According to RPBE-D3//r2SCAN+rVV10, PH3 on GaN(10-10) with full OH coverage of the top Ga atoms and full H coverage of the top N atoms (one per atom) (coverage 1.01 per nm², intact) (remark: not checked against measurements) has an E_ads (negative for stable adsorption) of -0.30 eV. According to PBEsol, diffusion of the pair of substitutional Sb and a vacancy on Si sites in bulk fluorite NiSi2 (remark: not checked against measurements) has a migration energy of 1.43 eV. According to LAK on r2SCAN geometries, an In atom (with a share of the trapped electrons; neighbours O at 2.04, 2.12 and 2.29 Å; nearest metal In at 3.03 Å; 1.57 Å from the defect) at an O vacancy (charge 0; the missing O was bonded to 3 In; nearest metals In at 1.6 Å, In at 1.9 Å, In at 2.1 Å, In at 3.6 Å and In at 3.6 Å) in amorphous In-Zn oxide (In:Zn = 5:1) (remark: such values missed their lab check, which had only other elements; a learned potential made the glass; the sign means little, as η is near 1) has a quadrupole coupling constant C_Q of ¹¹⁵In of -343 MHz and a quadrupolar asymmetry of 0.89. According to PBEsol, the band of the skeletal bend at CH bonded to two C and Ru (2 modes per cell) at the reacting site after the step Ru(chd)(CO)3 → Ru(chd)(CO)2* + CO (chd = 1,3-cyclohexadiene) on hydroxylated α-Al2O3(0001), with 15.3 bridging OH per nm² (1.4 nm² cell) (remark: not checked against measurements; the product may have lower forms) has an integrated IR absorption intensity per cell, polarised along the surface normal of 26 km/mol.